Simulation summary

crystal, space group, method, shortest distance from Yb to its first shell of neighbours [Å], longest distance from Yb to its first shell of neighbours [Å]
monoclinic LaYbH₂O₄, #6, HSE06, 2.246, 2.448